First-principles data

When the etch step (*Si)(*SiH)SiF2 + HCl(g) → (*SiH)SiClF2 + *SiH (HCl breaking the Si-Si back bond; once the site has reacted with 1 HF) on Si(110) with a monolayer of H (one on each outermost Si atom) (1.25 nm² surface cell) is calculated with transition-state theory on rev-vdW-DF2//r2SCAN+rVV10 (remark: r2SCAN+rVV10 missed its lab check on barriers), the common logarithm of the rate in s⁻¹ per empty site for crossing the barrier from the gas at 1 Torr and 25 °C is -22.5, the common logarithm of the rate in s⁻¹ per empty site for crossing the barrier from the gas at 1 Torr and 250 °C is -11.6, the common logarithm of the rate in s⁻¹ per empty site for crossing the barrier from the gas at 1 Torr and 600 °C is -5.7, the log10 of the elementary-step rate constant in s⁻¹ from the adsorbed state at T = 25 °C is -16.7 and the log10 of the elementary-step rate constant in s⁻¹ from the adsorbed state at T = 250 °C is -4.5. We ran transition-state theory on ωB97M-V//r2SCAN+rVV10 with a CCSD(T) cluster correction on the etch step (*O)Si(CH3)3 + COF2(g) → (*O)SiF(CH3)2 + CH3(COF)(g) (COF2 replacing CH3) on TMS-capped α-cristobalite SiO2(101) (2.4 OTMS/nm², 2.4 OH/nm²) (1.63 nm² surface cell) (remark: r2SCAN+rVV10 missed its lab check on barriers; the saddle may be that of another motion) and found that its log10 of the pseudo-first-order rate constant in s⁻¹ per free site, from the gas at 1 Torr and 25 °C is -26.4, its log10 of the pseudo-first-order rate constant in s⁻¹ per free site, from the gas at 1 Torr and 250 °C is -15.0, its log10 of the pseudo-first-order rate constant in s⁻¹ per free site, from the gas at 1 Torr and 600 °C is -8.7, its log10 k_ads→TS (s⁻¹) at 25 °C, adsorbed state as reactant is -21.1, its log10 k_ads→TS (s⁻¹) at 250 °C, adsorbed state as reactant is -7.5 and its log10 k_ads→TS (s⁻¹) at 600 °C, adsorbed state as reactant is -0.3.